Calculated properties

NbV2 in Fd-3m, cubic
functional: r²SCAN+rVV10
DOS near EF (about ±0.2 eV): 1.502 states/eV per atom

CdY2ScN in P4/mmm, tetragonal, on the lattice of MgY2ScN
functional: sX-LDA
DOS near EF (about ±0.2 eV): 0.570 states/eV per atom